substitutional Mo on Ru sites at the RuAl(110)/3C-SiC(111) interface (Si-terminated SiC), 1 solute per 1.64 nm², 13:20 surface unit cell match, twist angle 16.1°, SiC strain 0.8% and -1.3% by r²SCAN (remark: not checked against measurements; an idealized interface, with no sites tried inside the SiC; the host has moments that may be an artifact; includes a transfer of charge that parted faces wouldn't have) => FS segregation energy on the SiC side of the fracture with respect to substitutional solute in bulk RuAl (negative favors segregation) 0.60 eV